DFT results

Formula & Symmetry & Functional & Remark & Electronic density of states near the Fermi level (within about 0.4 eV) [states/eV per atom] & Maximum phonon frequency at Γ (simulation cell) [1/cm] \\
\hline
ZrAgGa & Amm2, no. 38 & DFT-PBEsol & doubtful: it relaxed to a cell whose proportions differ from the given one's by over 8% & 0.621 & 230.9 \\